Calculated properties

At the DFT (LDA) level, Cs$_2$N$_2$SeZn$_3$ (space group P6/mmm) (pressure: 4.5 GPa) shows a volume of 24.5 Å^3/atom.
At the DFT-PBE level, Al$_5$GaSb$_6$ (space group P3m1) (remark: doubtful) shows a one-third of the trace of the high-frequency dielectric tensor of 14.18 and a directionally averaged long-wavelength refractive index of 3.766.
At the PBE+U level, CaFeBO4 (space group Ccc2) shows a total magnetic moment per atom of 0.00 μ_B/atom.
According to DFT (r2SCAN), MoS$_4$Ta (space group P$\bar{6}$m2) (remark: doubtful: it includes the strain energy of another functional's geometry) has an E$_f$ of -1.08 eV/atom.
According to MACE-MPA-0 (machine-learned potential), Sr3VMoO7 (space group I4mm) has a single-crystal elastic constant C44 of 56.04 GPa.
According to DFT-PBE, CdPbSe$_2$ (space group P3m1) has a reciprocal of the direction-averaged inverse hole effective mass of 0.651 m₀.
At the DFT (r2SCAN) level, Sc4In3YN8 (space group Pm) (-0.8% biaxial strain in the (001) plane) shows a theoretical energy gap of 1.31 eV.
At the HSE06@PBE level, Mo$_2$S$_3$Se$_5$W$_2$ (space group Pm) (ε$_{biax}$ = -2.4% in the (001) plane) shows a theoretical energy gap of 1.27 eV.
At the PBE+D3(BJ) level, Hf$_2$S$_6$Zr (space group P$\bar{3}$m1) shows a reciprocal of the direction-averaged inverse hole effective mass of 0.636 m₀.
At the MACE-MPA-0+D3(BJ) (machine-learned potential) level, S$_5$Se$_3$Sn$_4$ (space group Pm) (Pm-type order, 50% pairs of dissimilar atoms) shows an incompressibility of 37 GPa.
According to optB88-vdW, Al$_2$SeTe (space group Cm) (remark: doubtful) has a CBM effective mass of 0.42 m₀.
According to DFT-PBEsol, InGaSe2 (space group I222) has an E$_f$ of -0.41 eV/atom.
According to DFT-PBEsol, Co$_3$Cu$_4$ (space group R$\bar{3}$m) has a theoretical energy gap of 0.00 eV.
According to DFT-PBE, cubic O$_3$RuSr (space group Pm$\bar{3}$m) (remark: not the ground state) has a density of states within about 0.2 eV of the Fermi energy of 0.410 states/eV per atom, a spin polarization P close to the Fermi level of -8.84 % and a largest local magnetic moment (spin contribution) of 1.423 Bohr magnetons. Experimentally, O3RuSr (perovskite, Pnma) has an ordered moment of 1.4 μB (for Ru, neutron diffraction).
According to DFT-PBE, MnO$_4$Si (space group Cmmm) (ε$_{biax}$ = -0.5% in the (001) plane) has a total magnetic moment per atom of 0.00 μ_B/atom.
According to r2SCAN+SOC, HfSi$_2$Zr (space group P2$_1$/c) (remark: doubtful: it includes the strain energy of another functional's geometry) has a relative energy vs. Pmn21 ordering of 0.894 meV atom⁻¹.
At the DFT-PBE level, ReSTe (space group P$\bar{6}$m2) (pressure: 4 GPa) shows a total magnetic moment per atom of 0.10 μ_B/atom.
At the PET-OMAD-S (machine-learned potential) level, CHfNTi (space group P4/mmm) (ε$_{biax}$ = +0.5% in the (001) plane) shows a volume of 10.8 Å^3/atom.
According to DFT-PBEsol, a sheet of MoS2 (+1.6% uniaxial strain in its plane, at right angles to a shortest lattice vector, other dimensions held) has an E(ε) − E(0) of 3.011 meV atom⁻¹ and a 2D uniaxial stress σ (positive in tension) of 2.163 N/m.
According to AM05, FeO$_6$SnSr$_2$ (space group Fm$\bar{3}$m) has a density of states within about 0.2 eV of the Fermi energy of 0.256 states/eV per atom, a spin polarization P close to the Fermi level of 9.89 % and a largest local magnetic moment (spin contribution) of 3.004 Bohr magnetons.
At the DFT-PBE level, In$_3$N$_7$Sc$_4$ (space group C2/m) shows an a-axis length of 10.30 angstrom, a b lattice parameter of 4.598 angstrom, a lattice constant c of 7.271 angstrom, a volumetric mass density of 6.071 g/cm³, an average distance from each atom to its closest neighbor of 2.244 angstrom and a conventional-cell β of 98.48 degrees.
According to PET-MAD-S 1.6 (machine-learned potential), In$_2$N$_4$ScY (space group Cm) (ε$_{biax}$ = -1% in the (100) plane) has an E(ε) − E(0) of 3.213 meV atom⁻¹ and an average in-plane normal stress (+ tensile, − compressive) of -4.093 GPa.
At the DFT (r2SCAN) level, AgNbS$_3$ (space group R3c) shows a volume of 20.7 Å^3/atom.
At the DFT (r2SCAN) level, KSrWNbO6 (space group F-43m) (in the KCaWNbO6 lattice) shows a density of states within about 0.2 eV of the Fermi energy of 0.231 states/eV per atom.